Simulation summary

freestanding ZrO2 membrane with (100) faces and 6 cation layers, derived from the antipolar orthorhombic Pbca polymorph, 1 adsorbed HCl per face per 27 Å² surface unit cell, indices based on a 10.1 × 5.3 × 5.1 Å unit cell by r²SCAN+rVV10 (remark: not checked against measurements) -> percent change in the distance between cation planes 1 and 2 with respect to the bulk (counting inward from each surface and averaging the two) 0.3 %, percent change in the distance between cation planes 2 and 3 with respect to the bulk (counting inward from each surface and averaging the two) 0.1 %, percent change in the distance between cation planes 3 and 4 with respect to the bulk (counting inward from each surface and averaging the two) 0.0 %
free-standing HfO2 slab (parent phase: polar orthorhombic Pca21, orientation: (011), cation layers: 8), polarization along c, 1 OH⁻ adsorbed on the positive surface and 1 H⁺ on the negative surface per 37 Å² cell by r²SCAN+rVV10 (remark: not checked against measurements) -> percent change in the distance between cation planes 1 and 2 with respect to the bulk (counting from the positively polarized surface) -22.2 %, percent change in the distance between cation planes 2 and 3 with respect to the bulk (counting from the positively polarized surface) 10.8 %, percent change in the distance between cation planes 3 and 4 with respect to the bulk (counting from the positively polarized surface) -3.2 %, percent change in the distance between cation planes 4 and 5 with respect to the bulk (counting from the positively polarized surface) 2.5 %, percent change in the distance between cation planes 5 and 6 with respect to the bulk (counting from the positively polarized surface) -2.3 %, percent change in the distance between cation planes 6 and 7 with respect to the bulk (counting from the positively polarized surface) 4.7 %
free-standing Hf0.5Zr0.5O2 slab (parent phase: polar orthorhombic Pca21, orientation: (010), cation layers: 6), polarization along the c axis, alternating Hf/Zr layers, coverage of 1 H2O per 27 Å² on each surface by r²SCAN+rVV10 (remark: not checked against measurements) -> percent change in the distance between cation planes 1 and 2 with respect to the bulk (counting inward from each surface and averaging the two) -1.7 %, percent change in the distance between cation planes 2 and 3 with respect to the bulk (counting inward from each surface and averaging the two) 0.1 %, percent change in the distance between cation planes 3 and 4 with respect to the bulk (counting inward from each surface and averaging the two) -0.7 %